r²SCAN on r²SCAN+rVV10 geometries predicts that HfS2 (P-3m1) with Br replacing 5.56% of the S atoms, i.e. 1.7×10²¹ Br atoms per cm³ (layered crystal in bulk form, neutral dopant superlattice, r2SCAN+rVV10 cell parameters of the undoped host, SOC excluded) (remark: not checked against measurements) has a Fermi level above the conduction band edge (undoped host with as many electrons in jellium) of 0.185 eV.

TASK on r²SCAN geometries gives Zn2SnO4 (P4122), with 25% of Sn replaced by Ta (3.1 × 10^21 cm^-3) (neutral dopants arranged periodically, fixed undoped r2SCAN cell, without spin-orbit interaction) (remark: not checked against measurements; dopant states pin the Fermi level, so the carrier count is an estimate) a Fermi level above the conduction band edge (undoped host with as many electrons in rigid bands) of 1.490 eV and a density of states at the Fermi level (undoped host with as many electrons in rigid bands) of 2.9e+21 per eV per cm³.

LAK on r²SCAN geometries predicts that the F-43m phase of BP with S-for-P substitution at 6.25% of the P positions (doping level 2.7×10²¹ cm⁻³) (neutral dopants arranged periodically, fixed undoped r2SCAN cell, without spin-orbit interaction) (remark: not checked against measurements) has a Fermi level above the conduction band edge (undoped host with as many electrons in rigid bands) of 0.460 eV and a density of states at the Fermi level (undoped host with as many electrons in rigid bands) of 9.4e+21 per eV per cm³.

TASK on r²SCAN geometries predicts that InN (P63mc) with S on 2.78% of the N sites (8.9×10²⁰ cm⁻³) (periodic array of neutral dopants, at the undoped r2SCAN lattice, no spin-orbit coupling) (remark: not checked against measurements) has a Fermi level above the conduction band edge (undoped host with as many electrons in rigid bands) of 1.530 eV and a density of states at the Fermi level (undoped host with as many electrons in rigid bands) of 1.5e+21 per eV per cm³.

TASK on r²SCAN geometries gives P63mc InN containing 2.0×10²¹ cm⁻³ of O_N substitutional defects (6.25% of N sites) (neutral dopants arranged periodically, fixed undoped r2SCAN cell, without spin-orbit interaction) (remark: not checked against measurements) a Fermi level above the conduction band edge of 2.041 eV.

LAK on r²SCAN geometries gives As-substituted diamond (Fd-3m, As/(As+C) = 3.12%, As content 5.5×10²¹ cm⁻³) (neutral dopants arranged periodically, fixed undoped r2SCAN cell, without spin-orbit interaction) (remark: not checked against measurements; the Fermi level is uncertain) a Fermi level above the conduction band edge of 0.585 eV.

LAK on r²SCAN geometries gives ZnO (P63mc) with Sc on 1.39% of the Zn sites (5.9×10²⁰ cm⁻³) (periodic array of neutral dopants, at the undoped r2SCAN lattice, no spin-orbit coupling) (remark: not checked against measurements) a Fermi level above the conduction band edge (undoped host with as many electrons in rigid bands) of 0.835 eV and a density of states at the Fermi level (undoped host with as many electrons in rigid bands) of 1.4e+21 per eV per cm³.

r²SCAN predicts that Si3Ge (P-4m2) with As on 0.521% of the Si sites (1.9×10²⁰ cm⁻³) (ordered alloy, periodic array of neutral dopants, site beside 2 Si and 2 Ge, at the undoped r2SCAN lattice, site symmetry mm2, no spin-orbit coupling) (remark: not checked against measurements; another form is close in energy, and other methods may prefer it) has a Fermi level above the conduction band edge (undoped host with as many electrons in rigid bands) of 0.226 eV and a density of states at the Fermi level (undoped host with as many electrons in rigid bands) of 2.1e+21 per eV per cm³.

HSE06 on r²SCAN geometries predicts that Zn2SnO4 (P4122) with In on 12.5% of the Zn sites (3.1×10²¹ cm⁻³) (periodic array of neutral dopants, site beside 4 O, at the undoped r2SCAN lattice, site symmetry 2, no spin-orbit coupling) (remark: not checked against measurements; another form is close in energy, and other methods may prefer it) has a Fermi level above the conduction band edge (undoped host with as many electrons in jellium) of 2.056 eV.

HSE06 on r²SCAN geometries gives As-substituted diamond (Fd-3m, As/(As+C) = 1.56%, As content 2.8×10²¹ cm⁻³) (neutral dopants arranged periodically, fixed undoped r2SCAN cell, without spin-orbit interaction) (remark: not checked against measurements) a Fermi level above the conduction band edge (undoped host with as many electrons in jellium) of 0.442 eV.